First-principles data

## rutile-type ruthenia
HSEsol results
D(E) averaged from about 0.4 eV below to about 0.4 eV above E$_{F}$: 0.227 states/eV per atom

## Cu3SbS4 (space group Pmn21)
BEEF-vdW results
remark: doubtful: the average over energy may be far from the value at the Fermi level itself, and can even change the other way
D(E) averaged from about 0.4 eV below to about 0.4 eV above E$_{F}$: 0.261 states/eV per atom

## La$_{2}$Ni$_{3}$PtSi$_{3}$Ge (space group P$\bar{4}$m2)
r2SCAN+rVV10 results
D(E) averaged from about 0.4 eV below to about 0.4 eV above E$_{F}$: 0.543 states/eV per atom
alloy formation enthalpy from the P$\bar{4}$m2 parent compounds La$_{2}$Ni$_{3}$PtGe$_{4}$ and La$_{2}$Ni$_{3}$PtSi$_{4}$: 2.650 meV atom⁻¹

## LaSc2Zn (space group P4/mmm), neutral La vacancy, 32-atom cell
r²SCAN results
D(E) averaged from about 0.4 eV below to about 0.4 eV above E$_{F}$: 1.180 states/eV per atom

## MgRh4Zn2Ge (space group P4/mmm), neutral Zn-on-Rh antisite, 32-atom cell
GAM results
D(E) averaged from about 0.4 eV below to about 0.4 eV above E$_{F}$: 0.248 states/eV per atom

## T′-lanthanum copper oxide (space group I4/mmm), Cu-site Mg ($\mathrm{Mg_{Cu}}$), 1 out of 5
r²SCAN results
D(E) averaged from about 0.4 eV below to about 0.4 eV above E$_{F}$: 0.080 states/eV per atom

## Y2Ru3PtSi4 (space group P-4m2)
r2SCAN-L results
D(E) averaged from about 0.4 eV below to about 0.4 eV above E$_{F}$: 0.441 states/eV per atom

## K$_{2}$AuBr$_{4}$ (space group P4/mmm), K-site Ca ($\mathrm{Ca_{K}}$), 1 out of 8
GGA-PBEsol results
D(E) averaged from about 0.4 eV below to about 0.4 eV above E$_{F}$: 0.259 states/eV per atom

## BaIr$_{2}$In$_{9}$ (space group P6/mmm)
TM results
D(E) averaged from about 0.4 eV below to about 0.4 eV above E$_{F}$: 0.247 states/eV per atom

## La$_{2}$Ir$_{2}$ZnPd (space group C2/m)
GGA-PBEsol results
D(E) averaged from about 0.4 eV below to about 0.4 eV above E$_{F}$: 0.497 states/eV per atom
G$_{VRH}$: 47.29 GPa
modulus of elasticity (Hill average): 127.5 GPa
alloy formation enthalpy from the Imma parent compounds LaIrPd and LaIrZn: -59.79 meV atom⁻¹
ν$_{H}$: 0.348
polycrystalline longitudinal sound velocity: 4.054 km/s

## CaHf$_{2}$Ir$_{2}$ (space group I4/mmm)
GGA-PBEsol results
D(E) averaged from about 0.4 eV below to about 0.4 eV above E$_{F}$: 0.592 states/eV per atom

## Y3Pt8Cu (space group Cm)
r²SCAN results
D(E) averaged from about 0.4 eV below to about 0.4 eV above E$_{F}$: 0.531 states/eV per atom

## Ca3Pt6PdB2 (space group C2/m)
r2SCAN-L results
D(E) averaged from about 0.4 eV below to about 0.4 eV above E$_{F}$: 0.263 states/eV per atom

## GeSc$_{2}$Te$_{4}$ (space group R3m), Te-site P ($\mathrm{P_{Te}}$) (site 1 of 4), P doping level: 25%
rev-vdW-DF2 results
D(E) averaged from about 0.4 eV below to about 0.4 eV above E$_{F}$: 0.294 states/eV per atom

## CaZn$_{4}$Al$_{2}$ (space group I4/mmm)
r2SCAN+SOC results
D(E) averaged from about 0.4 eV below to about 0.4 eV above E$_{F}$: 0.369 states/eV per atom

## WIr$_{7}$ (space group Fm$\bar{3}$m), neutral W antisite on the Ir site ($\mathrm{W_{Ir}}$) (next to 12 Ir), supercell of 32 atoms
r²SCAN results
D(E) averaged from about 0.4 eV below to about 0.4 eV above E$_{F}$: 0.714 states/eV per atom

## Zr2V3Ru (space group P63/mmc), Hf substituting for Zr, 1 in 12
BEEF-vdW results
D(E) averaged from about 0.4 eV below to about 0.4 eV above E$_{F}$: 1.067 states/eV per atom

## Ti3WAl2C2 (space group P3m1)
optB86b-vdW results
D(E) averaged from about 0.4 eV below to about 0.4 eV above E$_{F}$: 0.398 states/eV per atom

## Sc$_{5}$SbBi$_{4}$ (space group Immm), neutral Bi self-interstitial ($\mathrm{Bi_{i}}$), supercell of 30 atoms
GGA-PBEsol results
D(E) averaged from about 0.4 eV below to about 0.4 eV above E$_{F}$: 0.314 states/eV per atom

## 4H-metallic silver, substitutional Zr impurity ($\mathrm{Zr_{Ag}}$) (site 1 of 2), 1 out of 36
GGA-PBEsol results
D(E) averaged from about 0.4 eV below to about 0.4 eV above E$_{F}$: 0.333 states/eV per atom

## Sn3Ge11 (space group R3m), In substituting for Sn (site 2 of 3), 1 in 9
BEEF-vdW results
D(E) averaged from about 0.4 eV below to about 0.4 eV above E$_{F}$: 0.108 states/eV per atom

## Mg$_{2}$Au$_{4}$AgAl (space group R$\bar{3}$m), neutral Mg vacancy ($\mathrm{V_{Mg}}$), supercell of 32 atoms
GGA-PBEsol results
D(E) averaged from about 0.4 eV below to about 0.4 eV above E$_{F}$: 0.255 states/eV per atom

## Rh$_{4}$AlGa$_{3}$Ge$_{2}$ (space group Cm)
r²SCAN results
D(E) averaged from about 0.4 eV below to about 0.4 eV above E$_{F}$: 0.436 states/eV per atom
alloy formation enthalpy from the P$\bar{3}$m1 parent compounds Rh$_{2}$Ga$_{2}$Ge and Rh$_{2}$Al$_{2}$Ge: -2.049 meV atom⁻¹

## ZrZnGa$_{2}$ (space group P4/mmm)
r²SCAN results
D(E) averaged from about 0.4 eV below to about 0.4 eV above E$_{F}$: 0.237 states/eV per atom
G$_{VRH}$: 74.36 GPa
modulus of elasticity (Hill average): 183.2 GPa
single-crystal elastic constant C11: 211.9 GPa
single-crystal elastic constant C12: 60.32 GPa
single-crystal elastic constant C13: 63.53 GPa

## CaLa$_{2}$Pt$_{2}$ (space group P4/mbm), neutral Pt vacancy ($\mathrm{V_{Pt}}$), supercell of 30 atoms
r2SCAN+SOC results
D(E) averaged from about 0.4 eV below to about 0.4 eV above E$_{F}$: 0.816 states/eV per atom

## 1T-titanium(IV) selenide (space group P$\bar{3}$m1), Se-site O ($\mathrm{O_{Se}}$), 1 out of 18
vdW-DF3-opt1 results
D(E) averaged from about 0.4 eV below to about 0.4 eV above E$_{F}$: 0.318 states/eV per atom

## YPd$_{4}$P$_{2}$ (space group P4$_{2}$/mnm), neutral Y self-interstitial ($\mathrm{Y_{i}}$), supercell of 28 atoms
r²SCAN results
D(E) averaged from about 0.4 eV below to about 0.4 eV above E$_{F}$: 0.393 states/eV per atom

## Mn$_{4}$Rh$_{3}$AuSb$_{4}$ (space group P$\bar{4}$3m)
DFT-LDA results
D(E) averaged from about 0.4 eV below to about 0.4 eV above E$_{F}$: 0.465 states/eV per atom
spin polarization ratio near the Fermi energy: 46.16 %
largest local spin magnetic moment μ$_{spin}$: 3.400 μ_B
MAE (positive for easy axis): 0.000 meV atom⁻¹
K$_{u}$: 0.000 MJ/m³
atomic orbital magnetic moment (most magnetic element): 0.045 μ_B

## LaIrNi$_{2}$ (space group R3m), Ir-site Fe ($\mathrm{Fe_{Ir}}$), 1 out of 8
r²SCAN results
D(E) averaged from about 0.4 eV below to about 0.4 eV above E$_{F}$: 0.725 states/eV per atom
spin polarization ratio near the Fermi energy: -3.24 %
net spin magnetic moment per cell: 3.587 μ_B
largest local spin magnetic moment μ$_{spin}$: 2.882 μ_B

## rock-salt aluminum monophosphide
DFT-LDA results
remark: doubtful
D(E) averaged from about 0.4 eV below to about 0.4 eV above E$_{F}$: 0.348 states/eV per atom

## Ti6ZnBi (space group Pm-3), neutral Zn-on-Bi antisite, 32-atom cell
r²SCAN results
D(E) averaged from about 0.4 eV below to about 0.4 eV above E$_{F}$: 1.297 states/eV per atom

## TiW$_{2}$NbSe$_{8}$ (space group P$\bar{6}$m2), neutral Nb antisite on the W site ($\mathrm{Nb_{W}}$), supercell of 36 atoms
GFN1-xTB (tight binding) results
remark: doubtful: it relaxed to a cell whose proportions differ from the given one's by over 8%
D(E) averaged from about 0.4 eV below to about 0.4 eV above E$_{F}$: 0.694 states/eV per atom